| crystal | space group | system | theory | E_vac − E_CBM [eV] |
|---|---|---|---|---|
| Te3Y2 | #70 | (010) slab, 12.1 Å thick film | HISS | 3.94 |